DFT results

| Compound | Space group | System | Method | Result |
|---|---|---|---|---|
| Na2LaYSe4 (sodium lanthanum yttrium selenide) | P2/m | neutral lanthanum-on-yttrium antisite defect, relative to the pure elements, supercell of 32 atoms | DFT (PBEsol) | defect formation energy 0.0 eV |
| Ca-Mg-Zn-Al compound CaMgZn2Al2 | P-3m1 | mercury atom occupying a zinc lattice site, 1/12 substitution | DFT (r2SCAN) | average DOS within approximately ±0.4 eV of the Fermi level 0.345 states/eV per atom |
| YZrHCl | R3m | (11-20) face, 7.0 Å thick film | optB88-vdW | E_vac − E_CBM 3.0 eV |
| Ta4IrC2 (tantalum iridium carbide) | Cmcm | neutral tantalum vacancy (4-fold site), periodic cell with 42 atoms | BEEF-vdW | average DOS within approximately ±0.4 eV of the Fermi level 0.493 states/eV per atom |
| Rb2LiGaF6 (rubidium lithium gallium fluoride) | R-3m | cadmium atom occupying a gallium lattice site (site 2 of 2), 1/4 substitution | r2SCAN+D4 | net magnetic moment of the simulation cell (spin only) 1 μB; highest spin moment of any atom 0.193 μB |
| Nb-Ir compound Nb7Ir6 | R-3m | (10-11) face, 13.4 Å thick film | DFT (PBEsol) | work function 4.5 eV |
| Fe-Ir-Zn compound Fe2Ir3Zn | P4/mmm | (110) face, 5.7 Å thick film | hybrid DFT (HSE06) | theoretical electronic band gap 0.0 eV |
| V4CuTe8 | F-43m | (001) surface, 5.4 Å film | DFT (PBEsol) | work function 4.8 eV |
| La-Pd-Ag compound La4PdAg3 | P4/mmm | platinum atom occupying a silver lattice site (14-fold site), 1/12 substitution | PET-OMAD-S (machine-learned potential) | ΔE_sub -1.8 eV |
| Hf2ZrC3 (hafnium zirconium carbide) | C2/m | neutral zirconium vacancy, periodic cell with 24 atoms | DFT (r2SCAN) | average DOS within approximately ±0.4 eV of the Fermi level 0.318 states/eV per atom |
| Y-Ga compound YGa3 | Pm-3m | (111) face, 14.6 Å thick film | WC | average DOS within approximately ±0.2 eV of the Fermi level 0.373 states/eV per atom |
| LiBaAlF6 | P312 | (11-20) surface, 7.7 Å film | vdW-DF-C09 | theoretical lowest direct bandgap 5.978 eV |
| Li2TlAlSe4 | C2 | - | DFT (PBEsol) | lattice constant a 8.389 Å; lattice parameter b 11.34 Å; lattice parameter c 5.933 Å; theoretical density 4.669 g/cm³; mean nearest-neighbour distance 2.466 Å; Se–neighbour distance averaged over the 4 closest atoms 2.535 Å |
| SrCa2N2 (strontium calcium nitride) | P-3m1 | (11-20) face, 11.8 Å thick film | PBEsol+D3 | theoretical electronic band gap 0.9 eV |
| RuP3 (ruthenium phosphide) | P-1 | - | DFT (r2SCAN) | volume per atom 15 Å3/atom |
| Sc4Os7Ge6 (scandium osmium germanide) | Im-3m | magnesium atom occupying a scandium lattice site, 1/8 substitution | DFT (PBEsol) | average DOS within approximately ±0.4 eV of the Fermi level 0.745 states/eV per atom |